* VMo2 in P-3m1, #164: phonons alone in PBEsol, at 300 K electronic mean free path ℓ at room temperature 15.9 nm
* Nb5TcNi2B6 in Amm2, #38: phonons alone in PBEsol, at 300 K electronic mean free path ℓ at room temperature 5.9 nm
* Rh2InP in Pmmn, #59: phonons alone in PBEsol, at 300 K electronic mean free path ℓ at room temperature 10.8 nm
* HfTi5N6 in C2/m, #12: phonons alone in r²SCAN, at 300 K electronic mean free path ℓ at room temperature 3.4 nm
* SrCu9Au4 in I4/mcm: phonons alone in PBEsol, at 300 K electronic mean free path ℓ at room temperature 19.0 nm
* ErHgTl in P63mc: phonons alone in PBEsol, at 300 K electronic mean free path ℓ at room temperature 15.1 nm
* RuRh3Be16Al4 in P-43m, #215: phonons alone in PBEsol, at 300 K electronic mean free path ℓ at room temperature 18.4 nm
* TaGe2 in P6222: the Boltzmann equation for a metal (on r²SCAN's electron-phonon coupling, with PBEsol's spin-orbit correction) electronic mean free path ℓ at room temperature 5.5 nm, ρ_ph(300 K) 43.52 uOhm cm, 300 K resistivity of 8-nm-wide square nanowires from r2SCAN, corrected for spin-orbit interaction where applicable 56.6 uOhm cm, Drude relaxation time at room temperature (r2SCAN, with any spin-orbit correction) 7.8 fs, maximum-to-minimum directional resistivity ratio from r2SCAN with any spin-orbit coupling correction 1.08, lowest principal value of ρ_e-ph at room temperature from r2SCAN with any correction for spin-orbit interaction 41.33 uOhm cm; vs experimental value: resistivity 35 μΩ cm (CrSi2 type, 298 K)
* AlB2-type TiB2 in P6/mmm, #191: phonons alone in PBEsol, at 300 K electronic mean free path ℓ at room temperature 41.3 nm
* Li2Y2MgHfZr3N8 in P3m1, #156: phonons alone in PBEsol, at 300 K electronic mean free path ℓ at room temperature 8.7 nm
* LiPd2Cu2 in Amm2, #38: phonons alone in r²SCAN, at 300 K electronic mean free path ℓ at room temperature 32.2 nm